Calculated properties

NH3* -> NH2* + H* on δ-Ni2Si(100) with Ni termination, in the b < a < c setting by harmonic transition-state theory on optB88-vdW//rev-vdW-DF2 (remark: the same calculation in rev-vdW-DF2 missed its lab check on barriers) -> decadic logarithm of the forward rate coefficient in s⁻¹ at 200 °C -2.4, decadic logarithm of the forward rate coefficient in s⁻¹ at 300 °C 0.1, decadic logarithm of the forward rate coefficient in s⁻¹ at 400 °C 1.9, log10 of the reverse rate coefficient in s⁻¹ per surface site at 300 °C, for unit coverages of the reacting species 1.9, log10 of the reactive sticking coefficient at 300 °C -5.2
activated complex of the gas-phase reaction in which SiHCl3 silylates AlH(CH3)2 to yield Al(SiCl3)(CH3)2 and H2, on the S = 0 spin surface by ωB97X-D3(BJ) -> r(Al–H) for the bond being broken 1.71 Å, Mayer bond order (MBO) of the Al–H bond being broken 0.54, r(H–Si) for the bond being broken 1.83 Å, Mayer bond order (MBO) of the H–Si bond being broken 0.35, r_Al–Si (forming bond) 2.64 Å, MBO of the forming Al–Si bond 0.42
IrZr (Cmcm, No. 63), (100) single crystal, in-plane transport perpendicular to [001], fully diffuse surface scattering (p = 0) by r2SCAN + a Boltzmann size-effect model (remark: not checked against measurements; its bulk resistivity comes from a calculation that missed its lab check) -> ρ_film (5 nm, 295 K) 96.9 μΩ·cm, ρ_film (10 nm, 295 K) 70.8 μΩ·cm, ρ_film (20 nm, 295 K) 56.2 μΩ·cm
OSG network (SiCOH) of composition Si30C10O55H30 with a third as many CH3 groups as silicon atoms, reaction Si-CH3 + HCl → Si-Cl + CH4 of one molecule with one Si-CH3 bond, single typical site: bond length 1.83 Å, Si under attack with 3 O and 1 C neighbors, departing C with 3 H and 1 Si neighbors and angles to the bond of 109°, 111° and 112° by r2SCAN+rVV10 (remark: the glass is a bond-switching model) -> zero-point energy correction to the pre-reaction complex energy (relative to the free gas and the empty glass) 0.06 eV, ZPE correction to the barrier measured from the separated reactants (free gas and empty glass) 0.06 eV, zero-point contribution to the reaction energy (referenced to the isolated molecule and the empty glass, by-product in the gas phase) 0.07 eV